First-principles data

Nb6NiAu in Pm-3, neutral Au vacancy, 32-atom cell / r2SCAN meta-GGA / DOS within ~0.4 eV of E_F: 1.107 states/eV per atom
Li₃BaNb₄O₁₂ in Im-3, cubic, Au_{Li} center, site fraction 1/6 / mBEEF / DOS within ~0.4 eV of E_F: 0.147 states/eV per atom
Ni₃In₇ in Im-3m, cubic / r2SCAN meta-GGA / DOS within ~0.4 eV of E_F: 0.274 states/eV per atom
Mn₃Fe₈Si₅ in Pm-3m, cubic / DFT-LDA / DOS within ~0.4 eV of E_F: 0.738 states/eV per atom / spin polarization ratio near the Fermi energy: 71.21 % / largest local magnetic moment (spin contribution): 2.380 Bohr magnetons
V3B2 in P4/mbm / AM05 / DOS within ~0.4 eV of E_F: 0.405 states/eV per atom
La₃GaO in R-3m, rhombohedral, N_{O} center, site fraction 1/7 / HSE06 hybrid DFT / DOS within ~0.4 eV of E_F: 0.469 states/eV per atom
Al₃N₂As in P3m1, trigonal, neutral Alᵢ center, cell size N_atoms = 48 / r2SCAN meta-GGA / DOS within ~0.4 eV of E_F: 0.118 states/eV per atom
Y₂Pt₂In₃ in C2/m, monoclinic, neutral In_{Pt} center, cell size N_atoms = 28 / DFT (PBEsol) / DOS within ~0.4 eV of E_F: 0.559 states/eV per atom
D03 triiron aluminide, Ga_{Fe} center (next to 8 Fe), x_Ga = 16.7% / MS-PBEl (remark: doubtful: the cells may differ in a second way, such as a distortion that only some of them made, so their differences needn't come from the stated change) / DOS within ~0.4 eV of E_F: 0.632 states/eV per atom / spin polarization ratio near the Fermi energy: -39.52 % / total spin moment per cell: 11.36 Bohr magnetons / largest local magnetic moment (spin contribution): 2.648 Bohr magnetons
Hf6CN5 in P2/m, neutral N vacancy (site 1 of 3), 24-atom cell / DFT (PBEsol) / DOS within ~0.4 eV of E_F: 0.294 states/eV per atom
Ru2Co5Ni3 in P3m1, Fe substituting for Co (next to 9 Co and 3 Ru), 20% Fe / HSEsol / DOS within ~0.4 eV of E_F: 0.548 states/eV per atom / spin polarization ratio near the Fermi energy: -41.36 % / largest local magnetic moment (spin contribution): 3.263 Bohr magnetons
YAlGe in I4/mmm, tetragonal, Hf_{Y} center, site fraction 1/10 / r2SCAN+SOC / DOS within ~0.4 eV of E_F: 0.389 states/eV per atom
SrAuF₄ in I4/mcm, tetragonal, neutral Au_{Sr} center, cell size N_atoms = 24 / optB88-vdW / DOS within ~0.4 eV of E_F: 0.440 states/eV per atom
ZrTi2Fe3 in P4/mmm, Cu substituting for Fe (next to 6 Fe, 4 Ti and 4 Zr), 1 in 12 / DFT (PBEsol) / DOS within ~0.4 eV of E_F: 0.613 states/eV per atom
TaNbCr₄ in I-4m2, tetragonal / LAK / DOS within ~0.4 eV of E_F: 0.913 states/eV per atom
InGaAl₂Sb₄ in P-42m, tetragonal, neutral V_{Sb} center, cell size N_atoms = 32 / HSE06 hybrid DFT / DOS within ~0.4 eV of E_F: 0.335 states/eV per atom